LAK on r2SCAN geometries run on amorphous InGaZnO4 quenched at 3 K/ps, Ga atom (bonded to 4 O at 1.81 to 1.85 Å), non-defective cell, melt-quench realization 4 (remark: such values missed their lab check; a learned potential made the glass) finished: ⁷¹Ga NMR quadrupolar coupling parameter C_Q = 27.3 MHz